Calculated properties

ordered Mg₀.₈Zn₀.₂O (C2/m)
functional: DFT (PBE)
harmonic average of the effective mass of holes over crystal directions: 1.226 m_e

Sn₃SiGe₂C₆ (Cm), (010) facet, film thickness 5.1 Å
functional: DFT (PBE)
surface formation energy: 1.58 J/m^2